- Sc$_{4}$N$_{3}$ (space group Cmmm, orthorhombic): DFT (r2SCAN) mass density 3.99 g/cm^3, energy above the convex hull of competing phases 33 meV/atom, cohesive energy of the solid 6.21 eV atom⁻¹, DOS(E$_{F}$) 0.40 per eV per atom
- Y3As2Se (space group Immm): r2SCAN+rVV10 mass density 5.68 g/cm^3, energy above the convex hull of competing phases -6 meV/atom, cohesive energy of the solid 5.61 eV atom⁻¹, DOS(E$_{F}$) 0.25 per eV per atom
- Ga$_{4}$Ge$_{3}$O$_{12}$(20$\bar{1}$) surface (space group C2/m, monoclinic): DFT (r2SCAN) IP 6.5 eV
- HgTiO$_{3}$ (space group R$\bar{3}$, rhombohedral): r2SCANh, of the electrons alone, at long wavelengths Δn 0.054, index of refraction 2.418
- Y$_{8}$Pt$_{8}$O$_{27}$(100) surface (space group P$\bar{4}$m2, tetragonal): DFT (r2SCAN) surface energy γ 1.2 J/m^2
- RhIrS$_{3}$ (space group Pca2$_{1}$, orthorhombic), temperature: 600, bands: hse06, carriers: electrons, doping: 19: r2SCAN's bands fitted to HSE06's (with spin-orbit coupling) band gap used in the calculation (HSE06 with spin-orbit coupling) 1.11 eV
- CaAl2N2 (space group P63/mmc): DFT (r2SCAN) bulk modulus B$_{0}$ 140 GPa
- LaSbSiO$_{6}$ (space group P2$_{1}$/c, monoclinic): DFT (r2SCAN) phonon thermal conductivity κ$_{ph}$ in the direction where it is highest, from the Boltzmann equation with r2SCAN at 300 K 5.06 W/m·K
- brannerite-type MnV$_{2}$O$_{6}$: r2SCAN+U formation enthalpy -2.3 eV atom⁻¹ [experiment: formation enthalpy = -477.9 kcal/mol (298 K, calorimetry)]
- 4H-AlN: DFT (r2SCAN) hydrostatic piezoelectric strain constant 0.3 pC/N, minimum principal strain per unit electric field along the polar axis -1.2 pC/N, largest shear component of the piezoelectric tensor d$_{ij}$ 3.7 pC/N, maximum thickness-shear electromechanical coupling coefficient k² 2.8 %
- LaPd$_{3}$Se$_{4}$(211) surface (space group Pm$\bar{3}$n, cubic): DFT (r2SCAN) electron work function 4.9 eV
- MgSn$_{2}$As$_{2}$ (space group R$\bar{3}$m, rhombohedral): vdW-DF-cx V/N 24 Å^3/atom
- Zr4BeB7 (space group P6/mmm): DFT (r2SCAN) electrical resistivity due to phonon scattering at 300 K in the direction of highest conductivity (r²SCAN plus any spin-orbit coupling correction) 7.31 uOhm cm
- Li$_{3}$GaGe$_{2}$ (space group Cmcm, orthorhombic): r2SCAN, from the Fermi surface average unscreened plasma frequency 5.81 eV
- SnB$_{4}$S$_{7}$ (space group Pmn2$_{1}$, orthorhombic): hybrid DFT (HSE06) κ$_{lat}$ (a axis, 300 K, HSE06 BTE) 3.30 W/m·K, BTE-calculated LTC along the b axis at 300 K using HSE06 5.53 W/m·K, HSE06 κ$_{ph}$(300 K) along the crystallographic c axis from the Peierls–Boltzmann equation 5.62 W/m·K, Λ$_{50}$ at 300 K (phonon BTE, HSE06) 69.6 nm, directionally averaged lattice thermal conductivity κ$_{L}$ of the isotopically pure crystal at 300 K from the HSE06 phonon BTE 4.95 W/m·K, proportion of heat-carrying phonon scattering due to 4-phonon interactions at 300 K (Peierls-Boltzmann equation, HSE06 hybrid functional) 7.5 %
- CuAu$_{2}$TaTe$_{4}$ (space group P$\bar{4}$2c, tetragonal): phonons at Γ and the response to a field (r2SCAN) ε$_{static}$ as supplied to AMSET 9.7, effective polar-mode energy E$_{po}$ 11 meV
- CsSr2I5 (space group I4/mcm): hybrid DFT (HSE06) net magnetic moment μ 0.0 μB/atom
- Tl$_{3}$PbNbO$_{5}$(10$\bar{1}$) surface (space group Cm, monoclinic): DFT (r2SCAN) surface energy γ 0.2 J/m^2
- Cd4SbPBr2 (space group Pc): r2SCAN+rVV10 mass density 5.03 g/cm^3, energy above the convex hull of competing phases 66 meV/atom, cohesive energy of the solid 2.23 eV atom⁻¹
- CaNd$_{3}$Sc$_{4}$Te$_{8}$ (space group P6$_{3}$mc, hexagonal): DFT (r2SCAN) bulk modulus B$_{0}$ 62 GPa
- Dy6ReO12 (space group P21/c): DFT (r2SCAN) phonon mean free path at 50% cumulative lattice thermal conductivity at 300 K (BTE, r2SCAN) 40.9 nm, Γ$_{4ph}$/Γ$_{total}$ of heat-carrying phonons at 300 K (r2SCAN, BTE) 4.5 %
- KInSb$_{4}$ (space group Pnma, orthorhombic), gap: own, wavelength: 589, thickness: 500: r2SCAN with independent particles and HSEsol's gap, at long wavelengths independent-particle refractive index in the long-wavelength limit 3.41, independent-particle birefringence Δn in the long-wavelength limit 0.349
- VFeB$_{3}$ (space group Cmcm, orthorhombic): DFT (r2SCAN) net magnetic moment μ 0.0 μB/atom
- TaW$_{5}$O$_{18}$(NO$_{2}$) (space group Cm, monoclinic): r2SCAN+U mass density 6.52 g/cm^3, energy above the convex hull of competing phases 24 meV/atom